BaPt<sub>3</sub>Cu<sub>2</sub> in P6/mmm, hexagonal (+1.2% uniaxial strain along [0001]) was studied in PET-OMAD-S (machine-learned potential), where its volume equals 17.7 Å³/atom. chalcopyrite LiInTe2 in I-42d was studied in rSCAN, where its mean electron effective mass equals 0.24 m_e. PdAgZnAl in P-43m, cubic was studied in AM05 (remark: doubtful: it includes the strain energy of another functional's geometry), where its energy relative to the F-43m order equals -7.534 meV/atom. triclinic C₁₂H₁₆Cl₂AuN₄O₂ in P-1, no. 2 (-1.6% equibiaxial strain in (001)) was studied in r2SCAN+D3(BJ), where its energy relative to the unstrained cell equals 0.298 meV/atom and its mean in-plane stress, positive in tension equals -0.349 GPa. Ti2Fe2Co2AlGa in P-4m2 was studied in DFT (LDA), where its calculated band gap equals 0.00 eV. Within DFT (r2SCAN), Hf<sub>7</sub>Si in I4/mmm, tetragonal is found to have a calculated band gap of 0.00 eV. Within rSCAN, Sr<sub>2</sub>PdH<sub>4</sub> in I4/mmm, tetragonal is found to have a volume of 14.9 Å³/atom. BiAsTe3 in R3m was studied in HSE06+D3, where its calculated smallest direct gap equals 0.653 eV.